hydroxylated monoclinic HfO2(-111), with 2.3 terminal OH and 2.3 bridging OH per nm², Cl atom (bonded to W) of intact adsorbed WCl6, coverage 0.76 per nm² by HSE06 ΔSCF on r2SCAN+rVV10 geometries (remark: not checked against measurements; at best metastable, as a reacted form is lower; a bond of the surface opens; less sure, as electrons probably drifted into a level that the hole pulls down) => Cl 2p3/2 XPS chemical shift referenced to the Cl atom bonded to W in the free WCl₆ molecule -2.01 eV
bare Si0.5Ge0.5(100), with buckled dimers (p(2×2)), Cl atom (bonded to Al; one of 2 alike) of intact adsorbed AlCl3, coverage 0.82 per nm² by PBEsol ΔSCF on r2SCAN+rVV10 geometries (remark: not checked against measurements; one random arrangement of the alloy) => Cl 2p3/2 XPS chemical shift referenced to the Cl atom bonded to Al in the free AlCl₃ molecule -2.58 eV
clean Al(111), Cl atom (in BCl2; bonded to B) of the adsorbed product of the step BCl3 → BCl2* + Cl*, 0.91 nm⁻² coverage by RPBE ΔSCF on r2SCAN+rVV10 geometries (remark: not checked against measurements; the product may have lower forms) => Cl 2p3/2 binding energy shift relative to Cl bonded to B in gas-phase BCl₃ (work function of the adsorbate-free surface added) -3.87 eV
TiN(111) with a full NH adlayer extending the nitrogen sublattice, Cl atom (in ClF, which has no bond to the surface; bonded to F; accepting 2 H bonds from N) of reacted ClF3 (split into ClF2 (on Ti) and F (on Ti)), 1.08 nm⁻² coverage by RPBE ΔSCF on r2SCAN+rVV10 geometries (remark: not checked against measurements; an idealized termination; other products may be lower; a charge-transfer final state, so the main line may lie higher) => EB(Cl 2p3/2) + Φ(adsorbate-free surface) − EB(Cl 2p3/2 of Cl bonded to 3 F in gas-phase ClF₃) -11.19 eV
clean surface of Al₂O₃ in the amorphous phase, Cl atom (in Cl3Zr; bonded to Zr; one of 2 alike) of reacted ZrCl4 (split into Cl3Zr (on Al and O) and Cl (on Al)), 0.90 nm⁻² coverage by PBEsol ΔSCF on r2SCAN+rVV10 geometries (remark: not checked against measurements; one small patch, and a learned potential made the glass; other products may be lower) => Cl 2p3/2 XPS chemical shift referenced to the Cl atom bonded to Zr in the free ZrCl₄ molecule -1.09 eV
Ir(111) with a quarter monolayer of O adsorbed at fcc hollows in a (2×2) pattern, Cl atom (bonded to Ta; Cl-Ta 2.28 Å; one of 2 alike) of intact adsorbed TaCl5, 0.98 nm⁻² coverage by RPBE ΔSCF on r2SCAN+rVV10 geometries (remark: not checked against measurements; at best metastable, as a reacted form is lower; a bond of the surface opens) => ΔEB(Cl 2p3/2) + Φ(adsorbate-free surface), relative to the average over 5 Cl bonded to Ta in gaseous TaCl₅ -2.12 eV
clean In₀.₅Ga₀.₅As(110), Cl atom (in Cl3Si; bonded to Si; one of 3 alike) of reacted SiCl4 (split into Cl3Si (on As) and Cl (on Ga)), 0.69 nm⁻² coverage by PBEsol ΔSCF on r2SCAN+rVV10 geometries (remark: not checked against measurements; the alloy is an ordered stand-in; other products may be lower) => Cl 2p3/2 XPS chemical shift referenced to the Cl atom bonded to Si in the free SiCl₄ molecule -1.90 eV
clean Pd(111), Cl atom (bonded to 3 Pd of the surface) of the adsorbed product of the step TiCl4 → TiCl3* + Cl*, 0.95 nm⁻² coverage by PBEsol ΔSCF on r2SCAN+rVV10 geometries (remark: not checked against measurements; the product may have lower forms) => Cl 2p3/2 binding energy shift relative to Cl bonded to Ti in gas-phase TiCl₄ (work function of the adsorbate-free surface added) -2.52 eV